DFT results

* Sr2FeIrO6 (space group C2/m): PBE+U calculated bandgap energy 0.00 eV
* Mg3AsN (space group Imma): r²SCAN calculated bandgap energy 2.05 eV
* PbFCl-type CaClF: HSE06 calculated bandgap energy 7.26 eV
* K7LiSi8 (space group Pa-3): HSE06 calculated bandgap energy 2.30 eV
* tetragonal Li<sub>3</sub>Hg<sub>2</sub>Re<sub>3</sub>O<sub>12</sub> (space group I-4m2, tetragonal): HSE06 calculated bandgap energy 3.79 eV
* tetragonal Zr<sub>3</sub>O<sub>4</sub>TeS (space group P4/nmm, tetragonal): HSE06 calculated bandgap energy 1.42 eV
* orthorhombic PdCl<sub>2</sub> (space group Imma, orthorhombic): HSE06 calculated bandgap energy 2.28 eV
* tetragonal LuCuCl<sub>4</sub> (space group I4<sub>1</sub>/a, tetragonal): r²SCAN+rVV10 calculated bandgap energy 2.73 eV
* triclinic MgNi<sub>2</sub>O<sub>5</sub> (space group P-1, triclinic): r²SCAN+U calculated bandgap energy 1.20 eV
* NaCu2Ti2Te4 (space group R3m): HSE06 calculated bandgap energy 0.00 eV
* rhombohedral BeSe (space group R3m, rhombohedral): HSEsol calculated bandgap energy 3.87 eV; vs experiment: BeSe (F-43m): band gap = 4.2 eV
* LiSc2Al3 (space group R-3m): r²SCAN calculated bandgap energy 0.00 eV
* cubic NaTl<sub>2</sub>LuF<sub>6</sub> (space group Fm-3m, cubic): HSE06 calculated bandgap energy 5.72 eV
* tetragonal K<sub>2</sub>Ti<sub>2</sub>Sb<sub>2</sub>O (space group I4/mmm, tetragonal): r²SCAN calculated bandgap energy 0.00 eV
* trigonal LiLuTe<sub>2</sub> (space group P-3m1, trigonal): HSE06 calculated bandgap energy 1.68 eV
* tetragonal HgPdF<sub>4</sub> (space group I4/mcm, tetragonal): HSE06 calculated bandgap energy 2.28 eV
* RbK3SnO3 (space group P1): HSE06 calculated bandgap energy 2.49 eV
* orthorhombic VCr<sub>2</sub>Ge<sub>2</sub> (space group Pbcm, orthorhombic): r²SCAN calculated bandgap energy 0.00 eV
* BiAuBr6 (space group C2/c): HSE06 calculated bandgap energy 2.22 eV
* V4NiB4H (space group Imm2): r²SCAN calculated bandgap energy 0.00 eV
* orthorhombic TlPbF<sub>3</sub> (space group Pnma, orthorhombic): HSE06 calculated bandgap energy 4.49 eV
* SrZrAs2 (space group R-3m): HSE06 calculated bandgap energy 0.00 eV
* monoclinic NaNi(SO<sub>4</sub>)F (space group C2/c, monoclinic): r²SCAN calculated bandgap energy 2.97 eV
* 2H-MoSe<sub>2</sub>: HSE06 calculated bandgap energy 1.38 eV; vs experiment: band gap = 1.1 eV (2H, indirect, bulk)
* orthorhombic Rb<sub>2</sub>Hg<sub>3</sub>Se<sub>4</sub> (space group Ibam, orthorhombic): DD-RSH-CAM with spin-orbit coupling calculated bandgap energy 2.63 eV
* cubic Li<sub>2</sub>CuP (space group F-43m, cubic): HSE06 calculated bandgap energy 1.82 eV
* trigonal BaCoO<sub>2</sub> (space group P3<sub>1</sub>21, trigonal): HSE06 calculated bandgap energy 2.61 eV
* tetragonal Ba<sub>5</sub>PHF<sub>8</sub> (space group P4mm, tetragonal): GW (G0W0@HSE06) calculated bandgap energy 4.01 eV
* tetragonal Rb<sub>2</sub>AuSn (space group P-4m2, tetragonal): HSE06 calculated bandgap energy 1.17 eV
* orthorhombic K<sub>2</sub>PtTe<sub>2</sub> (space group Immm, orthorhombic): HSE06 calculated bandgap energy 1.39 eV
* triclinic Re<sub>2</sub>O<sub>4</sub>Cl<sub>5</sub> (space group P1, triclinic): r²SCAN+rVV10 calculated bandgap energy 1.21 eV
* cubic KGdPd<sub>6</sub>O<sub>8</sub> (space group Pm-3, cubic): r²SCAN calculated bandgap energy 0.00 eV